Simulation summary

The stacking fault on the (110) plane of tungsten silicide (#139) (displaced by 1/4[1-11], at an equibiaxial in-plane strain of 2% in compression) was studied in r2SCAN (remark: this method missed its lab check), where its fault energy per unit area equals 578 mJ/m².
Within LDA on r²SCAN geometries, the inversion domain boundary of the type IDB* on (10-10) in ZnO (P63mc) (under 3% compressive strain along the plane's normal, counting the work against that constant stress) (remark: not checked against measurements) is found to have a fault energy per unit area of 231 mJ/m².
Within RPBE on r²SCAN geometries, the (0001) intrinsic stacking fault with ...ABABCACA... stacking in rhenium (#194) (2% in-plane biaxial tension (strain)) (remark: not checked against measurements) is found to have a fault energy per unit area of 197 mJ/m².
The antiphase boundary on (110) in IrAl (Pm-3m) (with a shift of 1/2[1-11], after sliding sideways from the ideal structure, under 2% tensile biaxial strain in the plane) was studied in r2SCAN (remark: this method missed its lab check), where its fault energy per unit area equals 632 mJ/m².
Within LDA on r²SCAN geometries, the antiphase boundary on (112) in GaP (F-43m) (after sliding sideways from the ideal structure, mean of two inequivalent boundaries) (remark: not checked against measurements; the two boundaries charge each other, so it depends on their spacing) is found to have a fault energy per unit area of 761 mJ/m².
The IDB*-type inversion domain boundary on the (11-20) plane of indium mononitride (#186) was studied in PBEsol on r²SCAN geometries (remark: not checked against measurements), where its fault energy per unit area equals 240 mJ/m².
The extrinsic stacking fault on (111) in ZnSe (F-43m) was studied in PBEsol on r²SCAN geometries (remark: not checked against measurements), where its fault energy per unit area equals 19.0 mJ/m².
Within HSE06 on r²SCAN geometries, the coherent twin interface on the (111) plane in gallium monoarsenide (#216) (rotational twin) (remark: not checked against measurements) is found to have a fault energy per unit area of 21.4 mJ/m².